* Sc6O5N (P4/mmm), (112) surface: r2SCAN meta-GGA E_vac − E_F 2.71 eV
* rhombohedral Zr3N2(11-26) surface (R-3c): r2SCAN meta-GGA E_vac − E_F 2.93 eV
* monoclinic Fe3Ni3B2(1 0 2) surface (P21): r2SCAN meta-GGA E_vac − E_F 4.68 eV
* MgPtH (P4/mmm), (211) surface: r2SCAN meta-GGA E_vac − E_F 4.00 eV
* hexagonal RuOs3(0001) surface (P63/mmc): r2SCAN meta-GGA E_vac − E_F 5.30 eV
* ScNi2B2C (P4/mmm), (111) surface, no spin: r2SCAN meta-GGA E_vac − E_F 4.49 eV
* tetragonal BaPd5Sb4(3 1 0) surface (I-4): r2SCAN meta-GGA E_vac − E_F 4.10 eV
* tetragonal Ca6AgIn2(3 0 1) surface (P42/mnm): r2SCAN meta-GGA E_vac − E_F 3.15 eV
* tetragonal BaSr2BiF4(1 0 1) surface (P4/mmm): r2SCAN meta-GGA E_vac − E_F 2.86 eV
* hexagonal W2OsN(10-10) surface (P63/mmc): r2SCAN meta-GGA E_vac − E_F 5.14 eV
* trigonal ScTi2Ru3(11-20) surface (P-3m1): r2SCAN meta-GGA E_vac − E_F 4.25 eV
* tetragonal Mg4Hg2CdGa(3 0 1) surface (I4/mcm): r2SCAN meta-GGA E_vac − E_F 3.97 eV
* monoclinic Mg10N(1 5 -1) surface (C2/m): r2SCAN meta-GGA E_vac − E_F 3.51 eV
* C15 CuBe2(2 1 0) surface: r2SCAN meta-GGA E_vac − E_F 4.55 eV
* orthorhombic DyGaSn(1 5 1) surface (Cmcm): r2SCAN meta-GGA E_vac − E_F 3.82 eV
* orthorhombic RbBa3O2(1 0 1) surface (Pmmn): r2SCAN meta-GGA E_vac − E_F 2.19 eV
* rhombohedral Gd2Ir3Zn(02-21) surface (R-3m): r2SCAN meta-GGA E_vac − E_F 3.83 eV
* cubic PdAlSi(1 1 0) surface (F-43m): r2SCAN meta-GGA E_vac − E_F 4.80 eV
* cubic SbBr4(1 0 0) surface (P-43m): r²SCAN+rVV10 E_vac − E_F 6.05 eV
* orthorhombic Sc4As3Te(2 0 1) surface (Cmmm): r2SCAN meta-GGA E_vac − E_F 3.72 eV
* monoclinic Ag3Au3Ge10P12(0 0 1) surface (C2): r²SCAN+rVV10 E_vac − E_F 4.88 eV
* tetragonal Sc6Mg2Zn(1 1 0) surface (I4/mmm): DFT-LDA E_vac − E_F 3.50 eV
* monoclinic FeSi3(0 1 0) surface (P21/m), spin polarization neglected: r2SCAN meta-GGA E_vac − E_F 4.84 eV
* rhombohedral NaThS2(10-17) surface (R-3m): r²SCAN+rVV10 E_vac − E_F 2.56 eV
* Mn2Al3Ge (C2), (10-1) surface: r2SCAN meta-GGA E_vac − E_F 4.24 eV
* cubic TaCr2(3 3 1) surface (Fd-3m), spin polarization neglected: r²SCAN+rVV10 E_vac − E_F 4.18 eV
* tetragonal NdNiSb2(2 0 1) surface (P4/nmm), spin polarization neglected: r2SCAN meta-GGA E_vac − E_F 4.36 eV
* orthorhombic Ta2Nb6B(1 1 1) surface (Cmcm): r2SCAN meta-GGA E_vac − E_F 4.56 eV
* tetragonal Sr6CaBi2F10(1 0 3) surface (I4/mmm): r2SCAN meta-GGA E_vac − E_F 2.25 eV
* tetragonal TiZn2Sn(1 1 0) surface (P4/mmm): r2SCAN meta-GGA E_vac − E_F 4.03 eV
* orthorhombic Sr3Ir(0 4 1) surface (Cmcm): r²SCAN+rVV10 E_vac − E_F 2.79 eV
* tetragonal BaIr2P2(1 0 5) surface (I4/mmm): r2SCAN meta-GGA E_vac − E_F 3.02 eV